Computed values

## amorphous In-Ga oxide (In:Ga = 3:1), O atom (bonded to 1 In and 2 Ga; 3.29 Å from the defect) at an O vacancy (charge +2; the missing O was bonded to 2 In and 2 Ga; nearest metals Ga at 2.2 Å, Ga at 2.3 Å, In at 2.3 Å, In at 2.4 Å and Ga at 3.6 Å)
LAK on r2SCAN geometries results
remark: such values missed their lab check; a learned potential made the glass; the sign means little, as η is near 1
C_Q (e²qQ/h) of ¹⁷O: -4.83 MHz

## surface reaction CH2CHCH(ad) → C2H2(ad) + CH2(ad) on Si-terminated NiSi2(111) after deposition of 15.6 Si atoms/nm², A = 1.15 nm²
r2SCAN+rVV10//rev-vdW-DF2 results
remark: the same calculation in rev-vdW-DF2 missed its lab check on clean surfaces' barriers; the barrier may be too high, as the path starts above the reactants' lowest state; the surface itself rearranges
change in transition-state energy from the clean surface, with both energies relative to the gas: 0.03 eV